DFT results

ScZnInO4 in R3m, +0.75% biaxial strain in the (11-20) plane / PBEsol / hole mass (harmonic mean over directions): 1.864 m_e / energy relative to the unstrained cell: 0.834 meV/atom / mean in-plane stress, positive in tension: 1.562 GPa
Ag3Cu5O4 in Cm, +3% (001) biaxial strain / PBEsol (remark: doubtful: the gap is so narrow that the bands may be inverted) / hole mass (harmonic mean over directions): 0.924 m_e
InGa5Al2Se8 in P3m1, +3% (0001) biaxial strain / r2SCAN+D3(BJ) / hole mass (harmonic mean over directions): 0.254 m_e
NaZnF3 (sodium trifluorozincate) in Pnma, +3% (001) biaxial strain / PBEsol (remark: doubtful) / hole mass (harmonic mean over directions): 1.596 m_e
In2O3 (diindium trioxide) in P3121, +0.5% (11-20) biaxial strain / r2SCAN (remark: doubtful) / hole mass (harmonic mean over directions): 1.998 m_e
Zn3Bi2S2Cl8 in C2/m / r2SCAN+rVV10 / hole mass (harmonic mean over directions): 1.581 m_e
Zn2SSe in P3m1, -3.6% (0001) biaxial strain / rVV10 / hole mass (harmonic mean over directions): 0.338 m_e
Si3CO8 in Cmmm / revPBE+D3(BJ) / hole mass (harmonic mean over directions): 1.423 m_e
rutile titanium(IV) oxide in P42/mnm, uniaxial [001] strain of -1.6% / PBE+D3(BJ)-ATM / hole mass (harmonic mean over directions): 4.469 m_e / energy relative to the unstrained cell: 3.304 meV/atom / uniaxial stress, positive in tension: -6.349 GPa; vs experiment: unstrained TiO2 (anatase, I41/amd): hole mass 0.8 m_e
KF (potassium fluoride) in Fm-3m, under an applied pressure of 7.5 GPa / PBE (remark: doubtful) / hole mass (harmonic mean over directions): 2.313 m_e
AlSb in F-43m / LDA / hole mass (harmonic mean over directions): 0.177 m_e; vs experiment: hole mass 0.4 m_e (zincblende, 300 K)
Cs2HgCl4 (caesium tetrachloromercurate) in P21, +1.6% (010) biaxial strain / PBEsol (remark: doubtful) / hole mass (harmonic mean over directions): 1.387 m_e